DFT results

1. monoclinic HfO2, magnesium substituting for hafnium paired with niobium substituting for hafnium (MgHf–NbHf), charge -2, spin 1/2, about C1 symmetry, nucleus: O with 1 Nb at 2.04 Å and 2 Hf at 2.04 to 2.14 Å, 2.04 Å from the atom with the most spin: r2SCAN on HSE06 geometries eQV_zz/h at the ¹⁷O nucleus -1.35 MHz, net spin within the atom's Voronoi cell 0.029 electrons